Computed values

When ordered Fe3Ga0.5Al0.5 (space group P4/mmm, tetragonal) is calculated with r²SCAN, the intraband plasma frequency is 3.72 eV, the root mean square (RMS) electron velocity on the Fermi surface is 4.01 ×10⁵ m/s, the product of electrical resistivity ρ and carrier mean free path λ is 16.1 ×10⁻¹⁶ Ω m², the lowest free-carrier plasma energy is 3.53 eV, the ħω_p (max) is 3.81 eV and the product of bulk resistivity and mean free path (ρ0λ) along the optimal axis is 15.1 ×10⁻¹⁶ Ω m².

When CaGe3 (space group R-3m, rhombohedral) is calculated with r²SCAN, the intraband plasma frequency is 5.50 eV, the root mean square (RMS) electron velocity on the Fermi surface is 8.00 ×10⁵ m/s, the product of electrical resistivity ρ and carrier mean free path λ is 14.7 ×10⁻¹⁶ Ω m², the lowest free-carrier plasma energy is 4.11 eV, the ħω_p (max) is 7.55 eV and the product of bulk resistivity and mean free path (ρ0λ) along the optimal axis is 9.17 ×10⁻¹⁶ Ω m².

We ran r²SCAN on ordered CoSb0.5As0.5 (space group Pmmn, orthorhombic) and found that its intraband plasma frequency is 3.32 eV, its root mean square (RMS) electron velocity on the Fermi surface is 3.56 ×10⁵ m/s, its product of electrical resistivity ρ and carrier mean free path λ is 17.1 ×10⁻¹⁶ Ω m², its lowest free-carrier plasma energy is 3.22 eV, its ħω_p (max) is 3.48 eV and its product of bulk resistivity and mean free path (ρ0λ) along the optimal axis is 16.3 ×10⁻¹⁶ Ω m².

We ran r²SCAN on Rh3PaH (space group Pm-3m, cubic) and found that its intraband plasma frequency is 4.63 eV, its root mean square (RMS) electron velocity on the Fermi surface is 3.92 ×10⁵ m/s and its product of electrical resistivity ρ and carrier mean free path λ is 11.0 ×10⁻¹⁶ Ω m².

When Cu4Ho3Si4 (space group Immm, orthorhombic) is calculated with r²SCAN, the intraband plasma frequency is 3.22 eV, the root mean square (RMS) electron velocity on the Fermi surface is 5.76 ×10⁵ m/s, the product of electrical resistivity ρ and carrier mean free path λ is 29.5 ×10⁻¹⁶ Ω m², the lowest free-carrier plasma energy is 2.47 eV, the ħω_p (max) is 3.98 eV and the product of bulk resistivity and mean free path (ρ0λ) along the optimal axis is 21.3 ×10⁻¹⁶ Ω m².

We ran r²SCAN on Ti5Zn3 (space group P4/mmm) and found that its intraband plasma frequency is 3.34 eV, its root mean square (RMS) electron velocity on the Fermi surface is 3.01 ×10⁵ m/s, its product of electrical resistivity ρ and carrier mean free path λ is 14.3 ×10⁻¹⁶ Ω m², its lowest free-carrier plasma energy is 2.22 eV, its ħω_p (max) is 3.77 eV and its product of bulk resistivity and mean free path (ρ0λ) along the optimal axis is 11.4 ×10⁻¹⁶ Ω m².

When AgPdLaSi2 (space group I-4m2, tetragonal) is calculated with r²SCAN, the intraband plasma frequency is 5.21 eV, the root mean square (RMS) electron velocity on the Fermi surface is 7.35 ×10⁵ m/s, the product of electrical resistivity ρ and carrier mean free path λ is 13.6 ×10⁻¹⁶ Ω m², the lowest free-carrier plasma energy is 4.75 eV, the ħω_p (max) is 6.02 eV and the product of bulk resistivity and mean free path (ρ0λ) along the optimal axis is 9.89 ×10⁻¹⁶ Ω m².

When La2AgIn3 (space group P3m1) is calculated with r²SCAN, the intraband plasma frequency is 1.32 eV, the root mean square (RMS) electron velocity on the Fermi surface is 3.92 ×10⁵ m/s, the product of electrical resistivity ρ and carrier mean free path λ is 121 ×10⁻¹⁶ Ω m², the lowest free-carrier plasma energy is 0.83 eV, the ħω_p (max) is 1.51 eV and the product of bulk resistivity and mean free path (ρ0λ) along the optimal axis is 96.7 ×10⁻¹⁶ Ω m².

When ZnCuNiBa (space group R3m, rhombohedral) is calculated with r²SCAN, the intraband plasma frequency is 3.82 eV, the root mean square (RMS) electron velocity on the Fermi surface is 4.76 ×10⁵ m/s, the product of electrical resistivity ρ and carrier mean free path λ is 17.8 ×10⁻¹⁶ Ω m², the lowest free-carrier plasma energy is 2.19 eV, the ħω_p (max) is 4.42 eV and the product of bulk resistivity and mean free path (ρ0λ) along the optimal axis is 14.1 ×10⁻¹⁶ Ω m².

When In6MgSr (space group Amm2, orthorhombic) is calculated with r²SCAN, the intraband plasma frequency is 4.87 eV, the root mean square (RMS) electron velocity on the Fermi surface is 7.04 ×10⁵ m/s, the product of electrical resistivity ρ and carrier mean free path λ is 16.2 ×10⁻¹⁶ Ω m², the lowest free-carrier plasma energy is 4.43 eV, the ħω_p (max) is 5.32 eV and the product of bulk resistivity and mean free path (ρ0λ) along the optimal axis is 15.2 ×10⁻¹⁶ Ω m².

When Pd6PtZn2 (space group P42/mnm) is calculated with r²SCAN, the intraband plasma frequency is 3.36 eV, the root mean square (RMS) electron velocity on the Fermi surface is 2.64 ×10⁵ m/s, the product of electrical resistivity ρ and carrier mean free path λ is 14.8 ×10⁻¹⁶ Ω m², the lowest free-carrier plasma energy is 2.64 eV, the ħω_p (max) is 3.67 eV and the product of bulk resistivity and mean free path (ρ0λ) along the optimal axis is 13.1 ×10⁻¹⁶ Ω m².

We ran r²SCAN on Fe6Si5 (space group C2/m) and found that its intraband plasma frequency is 2.61 eV, its root mean square (RMS) electron velocity on the Fermi surface is 2.55 ×10⁵ m/s, its product of electrical resistivity ρ and carrier mean free path λ is 23.5 ×10⁻¹⁶ Ω m², its lowest free-carrier plasma energy is 2.30 eV, its ħω_p (max) is 2.87 eV and its product of bulk resistivity and mean free path (ρ0λ) along the optimal axis is 20.2 ×10⁻¹⁶ Ω m².